DFT results

1. AlMoO<sub>3</sub> [R-3]: r²SCAN net moment 0.00 μB/atom